First-principles data

Crystal, Space group, Case, Method, Net magnetic moment [μB per atom], experiment
MnB2, P6/mmm, "+2.25% biaxial strain in the (0001) plane, other dimensions held", GGA-PBEsol, 0.00, "unstrained MnB2 (AlB2 type, P6/mmm): saturation moment per atom = 0.0833 μB (bulk magnetic measurements)"
KFeHf2O6, #47, -, GGA-PBE, 0.37, -